Simulation summary

Compound	Space group	Functional	Calculated VBM–CBM gap [eV]
cubic Ti3Cu2O	P4132	r2SCAN	0.00